Computed values

La2RuCuN (space group P4/mmm) | r2SCAN | width of the hyperbolic frequency range: 0.00 eV | average interband dielectric loss factor ε″ over the 800–2500 nm band: 27
tetragonal Ni4FeS4 (space group I-42m) | r2SCAN | width of the hyperbolic frequency range: 0.00 eV | average interband dielectric loss factor ε″ over the 800–2500 nm band: 20
monoclinic La2Ni2Al3 (space group C2/m) | r2SCAN | width of the hyperbolic frequency range: 0.00 eV | average interband dielectric loss factor ε″ over the 800–2500 nm band: 40
Ca2Pd2In (space group Cmmm) | r2SCAN | width of the hyperbolic frequency range: 0.00 eV | average interband dielectric loss factor ε″ over the 800–2500 nm band: 16
La2Cu4AuSn3 (space group P-4m2) | r2SCAN | width of the hyperbolic frequency range: 0.00 eV | average interband dielectric loss factor ε″ over the 800–2500 nm band: 34
Sc5Pd2 (space group Ibam) | r2SCAN | width of the hyperbolic frequency range: 0.00 eV | average interband dielectric loss factor ε″ over the 800–2500 nm band: 32
CaScAuZn (space group P4mm) | r2SCAN | width of the hyperbolic frequency range: 0.00 eV | average interband dielectric loss factor ε″ over the 800–2500 nm band: 29
Mg6Ag2Zn (space group Immm) | r2SCAN | width of the hyperbolic frequency range: 0.00 eV | average interband dielectric loss factor ε″ over the 800–2500 nm band: 74
tetragonal VFePd2 (space group P4/mmm) | r2SCAN | width of the hyperbolic frequency range: 0.00 eV | average interband dielectric loss factor ε″ over the 800–2500 nm band: 42
Ca2Pd2Al (space group Fdd2) | r2SCAN | width of the hyperbolic frequency range: 0.00 eV | average interband dielectric loss factor ε″ over the 800–2500 nm band: 44
orthorhombic Sr3Mg2Zn9 (space group Immm) | r2SCAN | width of the hyperbolic frequency range: 0.00 eV | average interband dielectric loss factor ε″ over the 800–2500 nm band: 51
orthorhombic Y4RhSn8 (space group Pmm2) | r2SCAN | width of the hyperbolic frequency range: 0.00 eV | average interband dielectric loss factor ε″ over the 800–2500 nm band: 39
CaScPt (space group Pnma) | r2SCAN | width of the hyperbolic frequency range: 0.00 eV | average interband dielectric loss factor ε″ over the 800–2500 nm band: 28
LaAgAl3 (space group Cmcm) | r2SCAN | width of the hyperbolic frequency range: 0.00 eV | average interband dielectric loss factor ε″ over the 800–2500 nm band: 33
tetragonal Mg5AgGa4 (space group P4/mmm) | r2SCAN | width of the hyperbolic frequency range: 0.00 eV | average interband dielectric loss factor ε″ over the 800–2500 nm band: 41
monoclinic Cr2NiRh2 (space group C2/m) | r2SCAN | width of the hyperbolic frequency range: 0.00 eV | average interband dielectric loss factor ε″ over the 800–2500 nm band: 77
orthorhombic perovskite EuNbO3 | r2SCAN | width of the hyperbolic frequency range: 0.00 eV | average interband dielectric loss factor ε″ over the 800–2500 nm band: 6.6
tetragonal SrNiRhGe2 (space group P4/nmm) | r2SCAN | width of the hyperbolic frequency range: 0.00 eV | average interband dielectric loss factor ε″ over the 800–2500 nm band: 38
CaPtGa2Al (space group Imm2) | r2SCAN | width of the hyperbolic frequency range: 0.00 eV | average interband dielectric loss factor ε″ over the 800–2500 nm band: 28
orthorhombic NiPd2B (space group Pmma) | r2SCAN | width of the hyperbolic frequency range: 0.00 eV | average interband dielectric loss factor ε″ over the 800–2500 nm band: 50
Zr2FeZn3 (space group R-3m) | r2SCAN | width of the hyperbolic frequency range: 0.00 eV | average interband dielectric loss factor ε″ over the 800–2500 nm band: 37
tetragonal Mo2FeNi (space group P4/mmm) | r2SCAN | width of the hyperbolic frequency range: 0.00 eV | average interband dielectric loss factor ε″ over the 800–2500 nm band: 53
tetragonal MgRuSb (space group P4/nmm) | r2SCAN | width of the hyperbolic frequency range: 0.00 eV | average interband dielectric loss factor ε″ over the 800–2500 nm band: 8.8
monoclinic Ca3Au4Al2 (space group C2/m) | r2SCAN | width of the hyperbolic frequency range: 0.00 eV | average interband dielectric loss factor ε″ over the 800–2500 nm band: 41